Within DFT-PBE, ordered Nb₀.₈Ta₀.₂N [C2/m, monoclinic] is found to have a V/N of 10.9 A^3/atom.
ordered Zr₀.₅Ti₀.₅N [P4/mmm, tetragonal] (at a pressure of 3 GPa) was studied in DFT-PBEsol, where its lowest optical phonon frequency at Γ (imaginary shown as negative) equals 228.4 cm^-1.